Simulation summary

[LAK on r2SCAN geometries] InGaZnO₄ in the amorphous phase, Zn atom (neighbours O at 1.93, 2.02, 2.02 and 2.03 Å; nearest metal In at 2.94 Å; 2.39 Å from the defect) at an O vacancy (charge +2; the missing O was bonded to 2 Ga and 1 Zn; nearest metals Ga at 2.3 Å, Zn at 2.4 Å, Ga at 2.4 Å, Ga at 3.1 Å and In at 3.5 Å) (remark: such values missed their lab check; a learned potential made the glass): electric quadrupole interaction constant C_Q(⁶⁷Zn) = 37.4 MHz, ηQ = 0.24